Computed values

## Sc3AuN (C2/c)
r²SCAN results
closest Sc–N contact distance: 2.22 angstrom
closest Sc–Au contact distance: 2.75 angstrom

## Mn1 O8 Pd2 Zn2 (C2/m)
r²SCAN results
AFM ordering temperature (TN): 6.8 K
magnetic ordering temperature in the mean-field approximation: 16 K
paramagnetic Curie temperature θp: 5.3 K

## Ba2MnPuS5 (Cmc21)
r2SCAN+rVV10 shifted to the HSE06 gap results
refractive index n along [100] at λ = 589 nm: 2.60
refractive index at 589 nm for light polarized along b: 2.46
refractive index at 589 nm for light polarized along c: 2.28

## Cl6 Rb2 Sn1 Tl2 (C2/m)
r2SCAN+rVV10 results
conduction-band effective mass: 0.65 mₑ

## P4 Pd2 Sr3 Zn2 (P-3m1)
r²SCAN results
interband imaginary permittivity ε″ at 0.5 eV: 0.31
interband imaginary permittivity ε″ at 0.75 eV: 2.8
interband imaginary permittivity ε″ at 1 eV: 13
interband imaginary permittivity ε″ at 1.25 eV: 3.8
interband imaginary permittivity ε″ at 1.5 eV: 1.6
interband imaginary permittivity ε″ at 2 eV: 6.2

## AcMnGeO5 (C2/c)
r2SCAN+U shifted to the HSE06 gap results
E_onset (direct absorption, α = 1/μm): 4.13 eV
calculated E_onset − Eg: 0.52 eV
E_onset (direct absorption, α = 10/μm): 4.82 eV
direct-transition absorption coefficient α(589 nm): 0.00 per μm
ideal solar cell efficiency η (thickness L = 0.5 μm, direct absorption): 0.0 %

## F8 Na2 Pb1 Rb1 (P2/m)
r²SCAN results
density-of-states mass of conduction electrons: 14 mₑ
Nc at 300 K: 1.4e+21 cm⁻³
energy separation to the next conduction band of the same spin: 1.65 eV
hole DOS mass mdh: 21 mₑ
valence-band effective DOS at 300 K: 2.4e+21 cm⁻³
splitting between the top valence band and the next same-spin band: 0.14 eV

## K1 S4 Tl1 W1 (P2_1/m)
HSE results
calculated band-gap energy: 2.63 eV

## K4 Nb3 O12 Pa1 (Im-3m)
r²SCAN results
n(K 3p) per atom summed over filled states: 6.0
band center ε_3p − E_VBM of occupied K states: -11.42 eV
n(Pa 6d) per atom summed over filled states: 1.6
band center ε_6d − E_VBM of occupied Pa states: -3.39 eV
n(Pa 5f) per atom summed over filled states: 1.5
band center ε_5f − E_VBM of occupied Pa states: -2.11 eV

## Ca6 Ni1 Sr2 (Fm-3m)
r²SCAN results
calculated band-gap energy: 0.00 eV

## Y2Pd3Ag2 (C2/m)
r²SCAN results
bulk modulus: 102 GPa

## Ba2 O6 Pt1 Sn1 (R-3m)
r²SCAN results
n(Sn 5p) per atom summed over filled states: 0.9
band center ε_5p − E_VBM of occupied Sn states: -4.65 eV
n(O 2p) per atom summed over filled states: 5.1
band center ε_2p − E_VBM of occupied O states: -2.82 eV